Ba2SrHfTi2O9 in P3m1 by r2SCAN (remark: doubtful: it includes the strain energy of another functional's geometry) => alloy formation enthalpy from the P-3m1 parent compounds Ba3HfTi2O9 and Sr3HfTi2O9 4.167 meV atom⁻¹
Nb2As3P in Cm, monoclinic, (010) surface plane, slab thickness = 10.0 Å by optB86b-vdW => work function φ 4.62 eV
B3 magnesia, Li substitutional on Mg, substituted fraction x = 1/16 by PBE => length of lattice vector a 4.607 angstrom, avg. dopant–NN distance (4 neighbors) 2.044 angstrom, atomic volume change ΔΩ/Ω_0 -0.001 %
tin arsenide Sn4As3 in R-3m, rhombohedral by PBE => length of lattice vector a 4.149 angstrom, c-axis lattice parameter 36.81 angstrom, theoretical density 6.352 g/cm³, mean nearest-neighbour (NN) spacing 2.833 angstrom, shortest interatomic distance d_min 2.787 angstrom [observed: a = 4.09, c = 36.06 Å (laitakarite type)]